Task: estimate the r²SCAN result for CuBe [Pm-3m, No. 221] (stretched along [111], otherwise unconstrained) (remark: not checked against measurements; approximate; only a few wavevectors were tested).
Answer: true stress at the first instability (by a soft phonon) 22.5 GPa and engineering tensile strain at the first instability 11.2 %

Q: What does r²SCAN give for PtAl2 (platinum dialuminide) [Fm-3m, No. 225] (fluorite phase, relaxed tensile test along [100], constant confining pressure of 8 GPa, σ and ε referenced to the hydrostatically compressed crystal) (remark: not checked against measurements; approximate; only a few wavevectors were tested)?
A: The true stress at the first instability (an elastic one) is 6.74 GPa and the engineering tensile strain at the first instability is 7.6 %.

Task: estimate the r²SCAN result for TaSi2 (tantalum disilicide) [P6222, No. 180] (C40 crystal, stretched in the [0001] direction, cell otherwise free to relax) (remark: not checked against measurements; approximate; only a few wavevectors were tested).
Answer: true stress at the first instability (by a soft phonon) 36.5 GPa and engineering tensile strain at the first instability 15.8 %

Q: What does r²SCAN give for HfSi2 (hafnium disilicide) [Cmcm, No. 63] (C49 structure with c < a < b, shearing of (100) planes toward [001], other stresses fully relaxed) (remark: not checked against measurements; approximate; only a few wavevectors were tested)?
A: The true stress at the first instability (an elastic one) is 12.4 GPa and the engineering shear strain at the first instability is 10.6 %.

Q: What does r2SCAN+rVV10 give for BN [P63/mmc] (layered hexagonal structure, in tension along [2-1-10], other stresses relaxed) (remark: not checked against measurements; approximate; only a few wavevectors were tested)?
A: The true stress at the first instability (an elastic one) is 108.9 GPa and the engineering tensile strain at the first instability is 22.8 %.

Task: estimate the r²SCAN result for RuSi (ruthenium monosilicide) [Pm-3m, No. 221] (pure shear stress on the (110) plane in the [1-11] direction) (remark: not checked against measurements; approximate; only a few wavevectors were tested).
Answer: true stress at the first instability (by a soft phonon) 15.6 GPa and engineering shear strain at the first instability 12.2 %

Q: What does r²SCAN give for TaAl3 (tantalum trialuminide) [I4/mmm, No. 139] (D0₂₂, uniaxial deformation normal to (100) with the transverse lattice clamped) (remark: not checked against measurements; approximate; only a few wavevectors were tested)?
A: The true stress at the first instability (by a soft phonon) is 28.0 GPa and the engineering tensile strain at the first instability is 15.5 %.

Q: What does r²SCAN give for TiAl (titanium aluminide) [P4/mmm, No. 123] (L1₀ lattice, sheared in the [110] direction on the (001) plane, remaining stresses relaxed) (remark: not checked against measurements; run without spin, though a magnetic state lies lower at the highest stress; approximate; only a few wavevectors were tested)?
A: The true stress at the first instability (by a soft phonon) is 17.1 GPa and the engineering shear strain at the first instability is 18.8 %.